Simulation summary

Within HSE06, the (100) surface of Ni6SnTeSe in I4mm (5.6 Å film) (remark: doubtful: it includes the strain energy of another functional's geometry) is found to have an E_surf of 0.92 J/m^2.

Pt2Ni (001) in I4_1/amd (17.1 Å film) was studied in MEAM (force field), where its E_surf equals 2.15 J/m^2.